NO on TiN(111) terminated by a complete O layer in the following N positions, with H on one third of the O, coverage 1.08 per nm², intact | RPBE (remark: not checked against measurements; an idealized termination; a bond of the surface opens) | adsorption energy (negative if bound): -1.70 eV
MoOCl3 adsorbed on Cl-precovered Mo(110) with 5.3 Cl atoms per nm², 1.12 nm² cell | r²SCAN+rVV10//rev-vdW-DF2 (remark: the same calculation in rev-vdW-DF2 missed its lab check on clean surfaces; the layer rearranges into a higher form than its reference, and a lower one may exist; it may split as it lands) | adsorption energy (negative if bound): -4.11 eV
SiCl2SiCl3 adsorbed on Si-terminated tetragonal MoSi2(112) precovered with 7.3 N per nm², 1.24 nm² cell | r²SCAN+rVV10//rev-vdW-DF2 (remark: the same calculation in rev-vdW-DF2 missed its lab check on clean surfaces; the surface itself rearranges; the layer has a lower arrangement that the search missed; may include a further rebuilding of the surface) | formation energy (against HCl(g), SiH4(g) and H2(g)): -5.18 eV | change in adsorption energy from the clean surface (positive if weaker): 0.34 eV
Σ13 (510)[001] symmetric tilt grain boundary in bcc Ta | r2SCAN meta-GGA | shortest Ta-Ta distance: 2.64 Å
Si-I, Mg on a lattice site (Mg_Si), charge 0, C3v but nearly Td symmetry | PBEsol at r²SCAN's lattice | mean distance from Mg to 4 Si neighbours (for the defect's Mg, 64-site cell, one k-point): 2.556 Å
hydroxylated monoclinic HfO2(-111) surface (2.3 terminal OH/nm², 2.3 bridging OH/nm²), Hf atom (in Br3Hf; bonded to 3 Br, and to 3 O of the surface) of the adsorbed product of the step O-H* + HfBr4 → O-HfBr3* + HBr, coverage 0.76 per nm² | PBEsol ΔSCF on r²SCAN+rVV10 geometries (remark: its lab check passed, but had no case like this; the product may have lower forms; less sure for a transition metal in a compound) | core-level Hf 4f7/2 binding-energy shift (relative to the substrate's own line): 0.46 eV
RuO4* → RuO3* + O* on Ru(0001) already carrying 7.9 × 10¹⁴ NH/cm², 1.02 nm² cell | rev-vdW-DF2 (remark: this method missed its lab check on clean surfaces' barriers; the layer rearranges into a higher form than its reference, and a lower one may exist; an adsorbed state may be short-lived) | activation barrier from the adsorbed reactant: 0.03 eV
polar orthorhombic (Pca21) HfO2 with Mn on 6.25% of the cation sites and compensating vacancies on 3.12% of the O sites, stress-free, one quasi-random Hf30Mn2O62 cell, lowest unconstrained path found for polarization reversal in 32 formula units | HSE06 on r²SCAN+rVV10 geometries (remark: not checked against measurements) | switching barrier: 41.1 meV per formula unit